Calculated properties

Ba3ThSe7 (Imm2), negative charge carriers (e⁻) | HSE06 with spin–orbit coupling | S at carrier concentration 1e+18 cm⁻³ and T = 300 K: -527 μV K⁻¹ | S at carrier concentration 1e+19 cm⁻³ and T = 300 K: -329 μV K⁻¹ | S at carrier concentration 1e+20 cm⁻³ and T = 300 K: -137 μV K⁻¹ | S at carrier concentration 1e+21 cm⁻³ and T = 300 K: -16 μV K⁻¹
BaSrTiS4 (P21/m), electrons | r²SCAN with spin–orbit coupling | S at carrier concentration 1e+18 cm⁻³ and T = 300 K: -603 μV K⁻¹ | S at carrier concentration 1e+19 cm⁻³ and T = 300 K: -405 μV K⁻¹ | S at carrier concentration 1e+20 cm⁻³ and T = 300 K: -210 μV K⁻¹ | S at carrier concentration 1e+21 cm⁻³ and T = 300 K: -43 μV K⁻¹